nitrogen on the oxygen site near the interface of a-Al2O3 on a-InGaZnO4, site in the amorphous Al2O3 film, 5.2 Å off interface 2, CN = 3 (Al) | TASK (remark: one site in one model; a metastable level in HSE06; includes a wider rearrangement of the stack; not converged with the cell's size; an unsure charge correction; the same calculation in HSE06 missed its lab check) | thermodynamic charge-state transition energy (+3/+2) measured from the valence band top of amorphous InGaZnO4 1.10 eV
substitutional C on the O site plus added H near the a-SiO2/a-InGaZnO4 heterointerface (interface model 2), a-InGaZnO4 side of interface 2, d = 3.4 Å | HISS (remark: one site in one model; a metastable level in HSE06; the glass itself may hold the carrier; the passivant doesn't stay bonded at the defect; includes a wider rearrangement of the stack; an unsure charge correction; its depth differs with its charge; the same calculation in HSE06 missed its lab check) | thermodynamic charge-state transition energy (+7/+5) measured from the valence band top of amorphous InGaZnO4 2.99 eV | thermodynamic charge-state transition energy (+5/+3) measured from the valence band top of amorphous InGaZnO4 3.40 eV